Calculated properties

At the r2SCAN level, BaAu2P4 [I4/mmm] shows a formation energy from the elements of -0.44 eV atom⁻¹.

At the PBEsol level, SbSeO [I4/mmm] shows a formation energy from the elements of -0.70 eV atom⁻¹.